Task: estimate the DFT (PBE) result for the (010) surface of monoclinic HfO2 in P21/c (10.3 Å film).
Answer: computed energy band gap 1.98 eV
Measurements on bulk HfO2 (monoclinic, P21/c) find a band gap of 6.0 eV (approximate).